First-principles data

GaBaSbO [P6₃mc] by DFT-r2SCAN -> effective hole mass mh* along the direction of largest mass 4.07 m_0, energy separation between the highest and second-highest valence bands at the VBM k-point 0.00 eV, minimum CB to CB+1 separation ΔE_min around the CBM 0.00 eV, minimum splitting between the top two valence bands near the VBM 0.00 eV, magnitude of the exchange splitting of the conduction band edge 0.00 eV, splitting between the spin-up and spin-down valence band maxima 0.00 eV
Na2TlSb [Fm-3m] by DFT-HSE06 -> εs 237.3